Simulation summary

compound & case & theory & remark & ΔE$_{ads}$ per adsorbate (mean, 0.7 nm^-2, negative = exothermic) [eV] & ΔE$_{ads}$ per adsorbate (mean, 2.8 nm^-2, negative = exothermic) [eV] & ΔE$_{ads}$ per adsorbate (mean, 4.3 nm^-2, negative = exothermic) [eV] & ΔE$_{ads}$ per adsorbate (mean, 5.7 nm^-2, negative = exothermic) [eV] & ΔE$_{ads}$ per adsorbate (mean, 6.4 nm^-2, negative = exothermic) [eV] \\
\hline
NH$_3$* on Al/Cu-terminated θ-CuAl$_2$(101) & 1.41 nm² cell & optB88-vdW//rev-vdW-DF2 & not checked against measurements & -0.84 & -0.72 & -0.67 & -0.53 & -0.46 \\